Calculated properties

1. Si–N bond cleavage in SiF$_3$-N(CH$_3$)$_2$ (a cluster model of SiCN) by OH⁻ in aqueous solution, 3 added explicit waters, c(etchant) = 1 mol/L, along the associative path: LC-ωPBE-D3(BJ)/SMD//B3LYP-D4 (remark: this method missed its lab check; the change with temperature is unreliable; ωB97M-V's Si-N barriers are far below those from measured etch rates) log10 of the Eyring rate per bond in s⁻¹ (80 °C, 1 mol/L of etchant) 4.1
2. (110) surface of silicon with one F atop every top-layer Si atom, etch step (*Si)SiF3 + Br(g) → *Si• + SiBrF3(g) (Br• breaking the last Si-Si back bond; once the site has reacted with 2 F2), 1.25 nm² supercell: transition-state theory on r2SCAN+rVV10 (remark: this method missed its lab check on barriers; a lower path may exist; semilocal DFT tends to lower or remove radicals' barriers) log10 of the rate constant of crossing the barrier in s⁻¹ (from the adsorbed state, 25 °C) 5.3, log10 of the rate constant of crossing the barrier in s⁻¹ (from the adsorbed state, 250 °C) 8.3
3. hafnium at the coincidence-lattice interface of molybdenum (110) with the oxygen-terminated (0001) face of α-quartz SiO$_2$, area per solute 1.19 nm², supercell with 17:6 surface cells, rotation angle 4.7°, in-plane strains in SiO$_2$ of -0.9% and -4.3%: DFT-r2SCAN (remark: not checked against measurements; an idealized interface, with no sites tried inside the SiO2; the partner has distorted) segregation energy from a substitutional site in bulk Mo (negative if bound) (most stable site) -1.64 eV
4. reaction Mo(N(CH3)2)4* → Mo(N(CH3)2)3* + N(CH3)2* on Mo(321) precovered with 3.0 N(CH3)2 per nm², supercell area of 1.67 nm²: r2SCAN+rVV10//rev-vdW-DF2 (remark: the same calculation in rev-vdW-DF2 missed its lab check on clean surfaces' barriers) activation barrier from the adsorbed reactant 0.26 eV, energy of the transition state relative to the gas-phase reactant -2.24 eV
5. interstitial H in amorphous In-Ga-Zn oxide (In:Ga:Zn = 5:1:6), 162-atom sample no. 6: r2SCAN + transition-state theory (remark: a learned potential made the glass; the activation energy is too high, to judge by measurements) activation energy of the defect's diffusivity (charge +1, 100 to 400 °C) 0.86 eV, log10 of the diffusivity's Arrhenius prefactor in cm²/s (charge +1, 100 to 400 °C) -2.3
6. Ir(111), with a quarter layer of O in fcc hollows (2×2), band of the twist of CH2 bonded to C and Ir (mixed with the twist of CH2 bonded to two C; wag of CH2 bonded to C and Ir; one mode per cell) at the reacting site after the step Ru(EtCp)2 → C14H17Ru* + H* (Ru(EtCp)2 dissociates at a C-H bond of an ethyl's CH3), 1.0 nm² cell: r2SCAN+rVV10 (remark: the product may have lower forms) share of the named motion in the band 23 %
7. isolated Au atom adsorbed at the B-type ledge of Ru(0001) (triangular microfacet geometry): transition-state theory on PBEsol (remark: the same calculation in r2SCAN+rVV10 missed its lab check on barriers) rate per path of hopping along the step's foot (25 °C) 1100 s⁻¹, rate per path of hopping along the step's foot (100 °C) 72000 s⁻¹, rate per path of hopping along the step's foot (250 °C) 8.7e+06 s⁻¹, rate per path of hopping along the step's foot (400 °C) 1.2e+08 s⁻¹
8. In-Zn-O in the amorphous phase (In:Zn at. ratio 5:1), O atom (bonded to 3 In; to 4 In without the defect; 3.02 Å from the defect) at an O vacancy (charge 0; the missing O was bonded to 3 In; nearest metals In at 1.5 Å, In at 1.9 Å, In at 2.7 Å, In at 2.8 Å and Zn at 2.9 Å): DFT-r2SCAN (remark: not checked against measurements; a learned potential made the glass; with the core hole its sign may differ) initial-state O 1s binding-energy shift (relative to its element's mean in the defect-free film) 0.22 eV, initial-state O 1s binding-energy shift (relative to the same atom without the defect) -0.07 eV
9. GaAlSb2 [P-4m2], interstitial F, an ordered alloy: r2SCAN+rVV10 with HSE06 band edges (remark: a charge may not be stable; a lower state may be missing; a further charge may be stable) highest stable charge 1 e, lowest stable charge -1 e
10. 4H-SiC, Ta substitutional on Si (TaSi), 4H polytype, charge 0, spin 1/2, on the quasi-cubic site of Si, about C1 symmetry, nucleus: Si with 4 C at 1.85 to 1.89 Å, 3.15 Å from the atom with the most spin, mean of 2 alike: r2SCAN on HSE06 geometries (remark: not fully relaxed) net spin on the atom (in its Voronoi cell) 0.019 electrons
11. gaseous Mo(C2Me2)(CO)5, name: (2-butyne)pentacarbonylmolybdenum: binary-encounter-Bethe (BEB) theory on Hartree-Fock orbitals with an ωB97M-V threshold (remark: not checked against measurements) total electron-impact ionization cross section at 50 eV 24.3 Å², total electron-impact ionization cross section at 70 eV 26.7 Å², total electron-impact ionization cross section at 100 eV 26.8 Å², total electron-impact ionization cross section at 200 eV 22.3 Å², total electron-impact ionization cross section at 500 eV 13.6 Å², total electron-impact ionization cross section at 1000 eV 8.39 Å²
12. free-standing β-Ga$_2$O$_3$ (100) slab (C2/m phase) with 6 cation layers, hkl in the 12.2 × 3.0 × 5.8 Å setting, 2×1 supercell, unpassivated, 1 In-substituted Ga sites per 35 Å² cell, dopants in the centre of the film: r2SCAN+rVV10 (remark: not checked against measurements; the k-mesh can miss a band edge) ionisation energy (face with the higher vacuum level) 7.35 eV, ionisation energy (face with the lower vacuum level) 7.20 eV, electron affinity (face with the higher vacuum level) 4.58 eV, electron affinity (face with the lower vacuum level) 4.43 eV, computed band gap (counting any surface states) 2.77 eV
13. PtAl$_2$ [#225], CaF2-type, under uniaxial tensile stress along [110]: RPBE (remark: past the first instability in r2SCAN) true tensile stress (at 17.5% tensile strain) 20.1 GPa
14. Zn in place of one Sc atom 4.8 Å below the Sc-terminated ScSi(010) surface, axes c < a < b: RPBE on rescaled rev-vdW-DF2 geometries (remark: the same calculation in rev-vdW-DF2 missed its lab check on pure metals) substitution energy (Zn taken from solid Zn, Sc returned to solid Sc) 2.54 eV
15. Al$_3$V [#139], O–vacancy defect pair (O$_\text{i}$–v$_\text{Al}$), Al(4d) vacancy, DO22 structure: RPBE + defect scattering theory (remark: not checked against measurements; only the initial slope, as a whole at.% may add far less; may not be converged with the cell's size; it's magnetic in only some functionals) residual resistivity in the dilute limit (averaged over directions) 218 μΩ cm per at.%
16. baddeleyite-type HfO$_2$, C–vacancy defect pair (CO–VO), at O sites with 4 Hf neighbors (average 2.20 Å) and 3 Hf neighbors (average 2.08 Å), spin moment 1 μB in the +1 charge state and 0 μB in the 0 charge state: HISS (remark: one charge is never the lowest (negative U); such barriers missed their lab check, and real ones can be far lower) classical capture barrier from the configuration-coordinate curves (electron capture at charge +1) 1.41 eV, Marcus capture barrier (electron capture at charge +1) 1.41 eV
17. first transition state in the aqueous cleavage of the Si-O bond of Si(CH3)2(OH)-OSiH3 (a cluster model of a low-k organosilicate) by HO2⁻ (keeping its O-O bond), 3 further explicit waters, etchant at 1 mol/L, associative path; at this point: Si-O forms: B3LYP-D4/C-PCM Si-O distance (bond to the leaving group) 1.718 Å, magnitude of the imaginary frequency 72 cm-1, Si-O distance (forming bond) 2.305 Å, angle between the forming bond and the bond to the leaving group 172 degrees
18. alpha-Al$_2$O$_3$, Ca–Hf defect pair (CaAl–HfAl), charge -1, spin 1/2, about C3 symmetry, nucleus: Al with 6 O at 1.81 to 2.01 Å, 2.9 Å from the atom with the most spin, mean of 3 alike: DFT-HSE06 quadrupole coupling eQVzz/h of ²⁷Al 4.64 MHz, field-gradient asymmetry η 0.73, net spin on the atom (in its Voronoi cell) 0.003 electrons, net s spin on the atom (in its PAW sphere) 0.001 electrons, net d spin on the atom (in its PAW sphere) 0.001 electrons
19. pristine (0001) facet of β-phase Si$_3$N$_4$, O atom (bonded to H and C, and to Si of the surface; donating an H bond to O) of intact adsorbed hexafluoroacetylacetone (enol), at a coverage of 0.67/nm²: PBEsol ΔSCF on r2SCAN+rVV10 geometries (remark: not checked against measurements; the surface is metastable, as it has a lower form; at best metastable, as a reacted form is lower) core-level O 1s binding-energy shift (relative to O bonded to H and C in gaseous Hhfac) -0.40 eV
20. surface reaction SiH$_3$N(CH$_3$)$_2$* → SiH$_2$N(CH$_3$)$_2$* + H* on NiSi (111), Ni/Si-terminated, carrying 1.9 EtCp per nm² beforehand, supercell area of 1.54 nm²: optB88-vdW//rev-vdW-DF2 (remark: the same calculation in rev-vdW-DF2 missed its lab check on clean surfaces' barriers; the saddle has no imaginary mode on a rigid slab; any barrier to entering the layer is left out; the saddle is mainly another motion than the bond's breaking) energy of the transition state relative to the gas-phase reactant -0.70 eV
21. baddeleyite (ZrO$_2$), Cl–Ta defect pair (ClO–TaZr), charge 0, spin 1, on the O site with 3 Zr at a mean 2.09 Å, about C1 symmetry, nucleus: Cl with 1 Ta at 2.36 Å, 2 Zr at 2.44 to 2.61 Å and 3 O at 2.65 to 2.71 Å, part of the defect, 2.36 Å from the atom with the most spin: DD-PBE0 on HSE06 geometries net spin on the atom (in its Voronoi cell) 0.057 electrons
22. reaction AlH3(N(CH3)3)* → AlH3* + N(CH3)3* on Al-terminated θ-CuAl2(001) precovered with 0.5 iPr-amd per nm², 1.83 nm² cell, iPr-amd: N,N'-diisopropylacetamidinate: optB88-vdW//rev-vdW-DF2 (remark: the same calculation in rev-vdW-DF2 missed its lab check on clean surfaces' barriers; only an estimate, as no saddle converged) activation barrier from the adsorbed reactant 0.71 eV, energy of the transition state relative to the gas-phase reactant -0.94 eV
23. gaseous MoO2Et, name: ethyldioxomolybdenum: binary-encounter-Bethe (BEB) theory on G0W0 levels//ωB97X-D3(BJ) (remark: not checked against measurements) electron-impact ionization rate coefficient (Maxwellian electrons, kT = 2 eV) 3.5e-16 m³/s, electron-impact ionization rate coefficient (Maxwellian electrons, kT = 3 eV) 2.8e-15 m³/s, electron-impact ionization rate coefficient (Maxwellian electrons, kT = 5 eV) 1.8e-14 m³/s, electron-impact ionization rate coefficient (Maxwellian electrons, kT = 10 eV) 9.3e-14 m³/s
24. zinc blende CdTe, Te monovacancy (VTe), charge 0, atom: Cd with 1 Cd at 2.82 Å and 3 Te at 2.99 to 3.14 Å, 2.0 Å from the defect: PBEsol ΔSCF on r2SCAN geometries (remark: such values missed their lab check, which had only other elements) core-level Cd 3d binding-energy shift (relative to the perfect crystal) -0.26 eV